gaseous Nb(NtBu)H⁻, quartet, anion of: (tert-butylimido)hydridoniobium by B2GP-PLYP-D3(BJ)//ωB97X-D3(BJ) (remark: the doublet is spin-contaminated, so the true gap may differ much; a ground state's spin is unsure) => electronic energy of the doublet relative to the quartet 0.00 eV
gaseous Mo(O)Et, name: ethyloxomolybdenum by ωB97M-V//ωB97X-D3(BJ) (remark: the doublet is spin-contaminated, so the true gap may differ much) => electronic energy of the doublet relative to the quartet 0.38 eV